Calculations on Mg5Rh4In (space group P4/mmm) with PBEsol yield an enthalpy of formation of -0.36 eV/atom.

With SOGGA11, we obtain for Nb substituting for W (next to 6 Se) in W3MoSe3Te5 (space group P3m1) (1 in 9) (remark: doubtful) a net μ_spin per cell of 0.081 μB and a largest single-site spin moment (m_max) of 0.017 μB.

With r2SCAN, we obtain for the TlHfSe2Cl(010) surface (space group P21/m) (slab thickness = 11.3 Å) an EA of 3.79 eV.

With HSE06, we obtain for Sc2AsPO6 (space group R3m) an enthalpy of formation of -2.61 eV/atom.